DFT results

| Formula | Case | Method | Effective coordination number of La | Mean bond length of La [Å] | Effective coordination number of Zr | Mean bond length of Zr [Å] | Effective coordination number of O | Mean bond length of O [Å] |
|---|---|---|---|---|---|---|---|---|
| La-doped m-ZrO2 (P21/c), 6.25 cat% La, with 1.56% compensating O vacancies | epitaxially strained to the (111) plane of the polar phase at +1% biaxial strain, in its own lowest-energy orientation, single Zr30La2O63 SQS | r2SCAN+rVV10 | 6.1 | 2.372 | 6.6 | 2.135 | 3.3 | 2.137 |